Simulation summary

compound & space group & method & remark & energy of mixing from LiHSe and NaHSe in the Cc structure [meV/atom] \\
\hline
LiNaH2Se2 & No. 1 & PBEsol+D3 & doubtful: it includes the strain energy of another functional's geometry & -10.60 \\